First-principles data

| crystal | space group | functional | density of states at the Fermi energy including spin-orbit interaction [per eV per atom] |
|---|---|---|---|
| NaNpMoO6 | P-31c | DFT (r2SCAN) | 0.08 |